Calculated properties

* B2AsN (space group P-4m2): vdW-DF3-opt2 enthalpy of mixing ΔH_mix from the F-43m end members BN and BAs 718.9 meV atom⁻¹